Computed values

tetragonal Mg2ZrRh(1 1 0) (P4mm), t_film = 6.9 Å by r2SCAN → surface energy σ 1.26 J/m^2
β-U3O8, Hf_U center (site 1 of 3), 1 of 12 replaced by PBEsol → a-axis lattice constant 6.954 angstrom, unit-cell edge length b 11.38 angstrom, length of lattice vector c 8.218 angstrom, average bond length at the dopant site (7 nearest neighbors) 2.165 angstrom, relative change in mean atomic volume -1.423 %
MgLaSn (P63/mmc), neutral Mg vacancy, 36-atom cell by LDA → average DOS within approximately ±0.4 eV of the Fermi level 0.507 states/eV per atom
BaAg2Ge2, (100)-oriented film, thickness ≈ 9 Å, Cu substituted for the outermost Ag by PBEsol → average DOS within approximately ±0.2 eV of the Fermi level 0.467 states/eV per atom
Tl2ZrBr6 (C2/m), Pb substituting for Tl, 1 in 8 by MS1 → net spin magnetization integrated over the cell 0.999 μ_B, largest local magnetic moment (spin contribution) 0.588 μ_B
Sr2Pd4ZnP3 (C222), Li substituting for Pd (site 1 of 3), 1 in 12 by rev-vdW-DF2 (remark: doubtful: it includes the strain energy of another functional's geometry) → substitutional energy -0.29 eV
Cd4ZnS4Te (R3m), Au substituting for Cd (site 4 of 4), 1 in 16 by r2SCAN → a-axis lattice constant 4.135 angstrom, length of lattice vector c 52.01 angstrom, average bond length at the dopant site (4 nearest neighbors) 2.513 angstrom, relative change in mean atomic volume -1.043 %
TaTi2O6 (P42/mnm), (001) surface, 13.4 Å film by HSEsol → calculated bandgap energy 0.00 eV
YScIn2N4 (P21/m), (010) surface, 6.6 Å film by PBEsol → ionisation energy 4.17 eV
orthorhombic Ta4Nb3W3 (Amm2) by PBEsol → speed of sound (shear waves, polycrystal) 2.136 km s⁻¹, θD from elastic constants 278.9 K
tetragonal HfNi7As2(1 0 0) (I4/mmm), t_film = 5.6 Å by r2SCAN → calculated bandgap energy 0.00 eV
MoTe2, sheet by r2SCAN+D3(BJ)-ATM → ionisation energy 5.03 eV
Zn8AlGa (C2/m) by PET-OMAD-S (machine-learned potential) → θD from elastic constants 195.3 K
Hf4Sb2AsP (P-3m1), neutral As-on-Sb antisite, 32-atom cell by BLYP (remark: doubtful) → average DOS within approximately ±0.4 eV of the Fermi level 0.285 states/eV per atom
rhombohedral CaLaAsSe(11-20) (R3m), t_film = 8.6 Å by r2SCAN → E_vac − E_CBM 2.78 eV
trigonal SnPt2S2Se4 (P3m1), V_S (q = 0) center (next to 3 Sn), 36-atom host supercell, chemical potentials taken from the elemental phases by r2SCAN+D3(BJ)-ATM (remark: doubtful: it includes the strain energy of another functional's geometry) → defect formation energy 1.95 eV
MoReSe4 (Pmmn), sheet, 2 layers by rVV10 → cleavage energy Ecl 0.50 J/m^2
tetragonal ordered In0.25Ga0.75 (P4mm) by MS0 → average DOS within approximately ±0.4 eV of the Fermi level 0.370 states/eV per atom
BaSrRu2O6 (I-42m) by r2SCAN → average DOS within approximately ±0.2 eV of the Fermi level 0.250 states/eV per atom, spin polarisation near the Fermi level -75.85 %, largest local magnetic moment (spin contribution) 1.256 μ_B
monoclinic ordered Cs0.5K0.5NaTe (P21/m) by r2SCAN → formation energy -1.21 eV/atom
monoclinic ordered MgGeP0.5As1.5 (C2), Te_As center (site 1 of 2), 1 of 12 replaced by HSE06 → calculated maximum gap around the Fermi energy 1.280 eV, calculated HOMO-LUMO energy gap ΔEHL 0.000 eV
Cs2Pd2CoS4 (Fmmm) by PBEsol → largest local magnetic moment (spin contribution) 0.934 μ_B
monoclinic Y4GaAsS2 (P2/m), O_S center (site 2 of 2), 1 of 8 replaced by LDA (remark: doubtful: it includes the strain energy of another functional's geometry) → substitutional energy -0.57 eV
MgTeMoO6, nanosheet by HSEsol → ionisation energy 8.88 eV
SrCuGe (P-6m2), (11-20) surface, 8.3 Å film by PBEsol → average DOS within approximately ±0.2 eV of the Fermi level 0.852 states/eV per atom
hexagonal UPdIn(10-10) (P-62m), t_film = 12.4 Å by PBEsol → work function 3.36 eV
monoclinic Zr2Ti3NbN6 (Pm), V_Ti (q = 0) center (site 3 of 3), 24-atom host supercell, chemical potentials taken from the elemental phases by HSE06 (remark: doubtful: it includes the strain energy of another functional's geometry) → defect formation energy 3.36 eV
CaIn2SnTe4 (P2/m), Mg substituting for In (site 2 of 2), 1 in 8 by PBEsol → average DOS within approximately ±0.4 eV of the Fermi level 0.386 states/eV per atom
tetragonal Pt2Ni3Al5(1 1 0) (P4/mmm), t_film = 8.3 Å by r2SCAN → work function 4.87 eV
monoclinic Mn2Pd3Au6(0 0 1) (C2/m), t_film = 9.8 Å by PBEsol+DMFT → highest long-lived on-site d-electron moment in the paramagnetic (PM) phase 4.095 μ_B, max. instantaneous d moment 4.163 μ_B
La2ZnGa3Al4 (P-4m2) by WC → average DOS within approximately ±0.4 eV of the Fermi level 0.409 states/eV per atom
hexagonal TaWSi (P-62m) by PBEsol → formation energy -0.46 eV/atom